Simulation summary

HSE06 predicts that the Ge(Al)-H(i) associate in alpha-Al2O3 [R-3c] (charge +1, spin 1/2, about C1 symmetry, nucleus: Ge with 5 O at 1.82 to 2.14 Å, part of the defect and with the most spin) (remark: this charge is never the stable one; the isotropic part lacks core polarization) has a ⁷³Ge isotropic HF parameter a of -1413 MHz and a ⁷³Ge dipolar hyperfine constant T (A∥ = a_iso + 2T) of -7.65 MHz.
scalar-relativistic r2SCAN gives the titanium–hafnium neutral-atom pair in isolation (in the lowest electronic state located) an energy gap between the two lowest electronic configurations found at 0.8 Å of 0.35 eV, an energy gap between the two lowest electronic configurations found at 0.9 Å of 0.96 eV, an energy gap between the two lowest electronic configurations found at 1 Å of 0.99 eV, an energy gap between the two lowest electronic configurations found at 1.1 Å of 0.27 eV, an energy gap between the two lowest electronic configurations found at 1.3 Å of 0.48 eV and an energy gap between the two lowest electronic configurations found at 1.4 Å of 0.47 eV.
r2SCAN predicts that Ni at the Σ5 (210)[001] symmetric tilt grain boundary in fcc Rh (one solute atom per 0.81 nm²) (remark: only its sign was checked against measurements; the host has moments that may be an artifact) has a change in Griffith work of interfacial separation per solute atom (Rice-Wang, negative if embrittling), solute at the energetically preferred site on either fracture surface of -0.22 eV and a ΔW_sep (solute at its lowest-energy fracture-surface site) of -0.04 J m⁻².
r2SCAN gives polar orthorhombic (Pca21) ZrO2 with Sc on 9.38% of the cation sites and V on 9.38% of the cation sites (stress-free, one quasi-random Zr26Sc3V3O64 cell) (remark: not checked against measurements) a mean electronic dielectric constant of 5.23.
B2GP-PLYP-D3(BJ)//ωB97X-D3(BJ) predicts that the dissociation of gaseous WF(NH2) into WF and NH2 (remark: not checked against measurements; a ground state's spin is unsure) has a ΔE_diss(0 K) of 4.62 eV.
r2SCAN predicts that an O atom (bonded to 2 In and 1 Ga; 2.80 Å from the defect) at an O vacancy (charge 0; the missing O was bonded to 3 In and 1 Ga; nearest metals In at 1.5 Å, Ga at 1.8 Å, In at 2.6 Å, In at 2.7 Å and Ga at 3.2 Å) in low-density a-InGaZnO4 model with ρ = 5.53 g·cm⁻³ (remark: not checked against measurements; a learned potential made the glass; includes a lasting rearrangement of the glass; with the core hole its sign may differ) has an initial-state O 1s core-level binding energy shift relative to the O average in the defect-free film of 0.13 eV and an initial-state O 1s core-level binding energy shift relative to the same atom in the defect-free structure of 0.18 eV.
PBE0-D3(BJ)//ωB97X-D3(BJ) predicts that the gas-phase reaction Si(OCH3)3(CH2CH2CH3) + SiF(OH)(OSiH3)2 → Si(OCH3)2(CH2CH2CH3)(OSiF(OSiH3)2) + CH3OH (second reactant: a molecular model of a silanol beside a fluoride; surface modeled: silica) (remark: not checked against measurements) has an activation enthalpy at 298 K relative to the separated reactants on the singlet surface of 48.7 kJ/mol.
CCSD(T)//ωB97X-D3(BJ) gives the gas-phase oxidative addition of H2O to MoCl4 to form MoH(OH)Cl4 (remark: the same calculation in ωB97M-V missed its lab check on activation energies; its basis overbinds saddles with such heavy atoms, so the barrier is probably too low) a Δ‡H at 298 K (triplet PES, referenced to separated reactants) of 286.4 kJ/mol.